| Formula | System | Theory | Shortest Co-Al contact [Å] | Δδn (normal expansion, relative to clean GB) [Å] |
|---|---|---|---|---|
| Co substituting for Al at the Σ5 (310)[001] symmetric tilt grain boundary in L12 Al3Sc | 1.89 solute atoms per nm² | r²SCAN | 2.37 | -0.15 |